Calculated properties

Calculations on Mg2CuAs2 (space group P3m1) with DFT (r2SCAN) yield a formation energy per atom of -0.44 eV/atom. With DFT (r2SCAN), we obtain for Sn3Y5 (space group P6_3/mcm, hexagonal) a μ_0M of 0.02 T, an unsigned degree of spin polarisation at E_F of 1 % and an energy of the lowest non-ferromagnetic order relative to the ferromagnetic state of 0.0 meV per magnetic atom.